First-principles data

r²SCANh gives β-LiGaO<sub>2</sub> an energy of formation of -2.24 eV per atom.
DFT (PBE) predicts that orthorhombic Nb<sub>2</sub>VPt in Ama2 has a density of 10.95 g/cm³, an energy above competing phases of 35 meV/atom, a cohesive energy of 6.61 eV/atom and a states at Fermi level of 1.39 per eV per atom.